GGA-PBEsol predicts that monoclinic Y₃Ag₈ (001) in C2/m (10.9 Å film) has a density of electronic states g(E) within roughly 0.2 eV on either side of the Fermi level of 0.527 states/eV per atom. GGA-PBEsol gives the (110) surface of VWSn in I4/mmm (6.7 Å film) a density of electronic states g(E) within roughly 0.2 eV on either side of the Fermi level of 0.993 states/eV per atom, a spin polarization ratio near the Fermi energy of -8.66 % and a largest on-site spin moment of 0.832 μB. r²SCAN predicts that TaNi2Ga in Fm-3m has a density of electronic states g(E) within roughly 0.2 eV on either side of the Fermi level of 0.513 states/eV per atom and an average band velocity magnitude at E_F of 3.910 10⁵ m/s. HSE gives tetragonal Nb₂PdSi₂ (100) in P4/mbm (12.8 Å film) a density of electronic states g(E) within roughly 0.2 eV on either side of the Fermi level of 0.438 states/eV per atom.